First-principles data

Within r2SCAN+rVV10, rock salt Al0.75Sc0.25N with C on 2.08% of the anion sites and O on 2.08% of the anion sites (fully relaxed, single Al36Sc12CN46O SQS) (remark: not checked against measurements) is found to have a unit-cell parameter a of 4.175 Å.

N trapped at a vacancy of C in NbC in Fm-3m (N in 6-fold Nb coordination) was studied in RPBE on rescaled r2SCAN geometries (remark: not checked against measurements), where its interstitial N–vacancy binding energy without zero-point correction (positive = attractive) equals 4.51 eV and its zero-point-corrected vacancy binding energy E_bind of interstitial N (ZPE from r2SCAN, positive when binding is favorable) equals 4.54 eV.

a single Ir adatom on the bare wurtzite ZnO(10-10) surface was studied in r2SCAN+rVV10 (remark: this method missed its lab check on metal adatoms; the adatom is metastable, as it's lower once it enters or rearranges the surface), where its adatom binding energy relative to the free atom (negative = bound) equals -2.972 eV.

La migration by the vacancy mechanism in cubic Sc2O3 in Ia-3 (path: the lowest for long-range travel, on Sc's site, paired with a vacancy of Sc, charge -3) was studied in DFT (PBEsol) (remark: a rival form or path lies close; not checked against measurements), where its minimum eigenvalue of ΔPij = Pij(saddle) − ⟨Pij(ground state)⟩, averaged over orientations, P being the elastic dipole tensor (positive for expansion) equals -8.2 eV, its second-largest eigenvalue of the migration dipole tensor P_sad − ⟨Pgs⟩, ground state averaged over its orientations, positive sign for dilation equals -7.2 eV and its maximum eigenvalue of the elastic dipole difference P_saddle − ⟨Pgs⟩, with ⟨ ⟩ the average over orientations (positive = expansive) equals 2.8 eV.